Simulation summary

Formula  Case  Method  Remark  Result
CH₃CHC(O)CHCCHC adsorbed on the Ru(0001) surface  -  rev-vdW-DF2  -  net atoms-in-molecules (AIM) charge of the adsorbate -1.36 e; ΔΦ_ads at an area of 1.02 nm² per adsorbate -0.58 eV; ω_max of the adsorbate (harmonic) 3050 cm-1
AlH adspecies on the Al termination of RuAl(100)  -  rev-vdW-DF2  -  net atoms-in-molecules (AIM) charge of the adsorbate -0.58 e; ΔΦ_ads at an area of 1.07 nm² per adsorbate 0.57 eV; ω_max of the adsorbate (harmonic) 1230 cm-1
Nb(N(CH₃)₂)2 surface species on the Si-terminated (101̄2) face of NbSi₂  -  rev-vdW-DF2  -  net atoms-in-molecules (AIM) charge of the adsorbate -0.46 e; ΔΦ_ads at an area of 1.53 nm² per adsorbate -1.03 eV; ω_max of the adsorbate (harmonic) 3018 cm-1
H₂O adsorbed on Mo(110) already carrying 10.7 F adatoms per square nanometre  1.12 nm² surface supercell  rev-vdW-DF2  the layer has a lower arrangement that the search missed  net atoms-in-molecules (AIM) charge of the adsorbate 0.07 e; ΔΦ_ads -0.41 eV; ω_max of the adsorbate (harmonic) 3466 cm-1